- TaMn (space group Pm$\bar{3}$m), (110) surface, 8.6 Å thick layer: optPBE-vdW electronic DOS in a window of about ±0.2 eV centered on the Fermi energy 0.817 states/eV per atom, electron spin polarization in an energy window around E$_{F}$ -24.66 %, maximum spin magnetic moment on a single atom 1.491 Bohr magnetons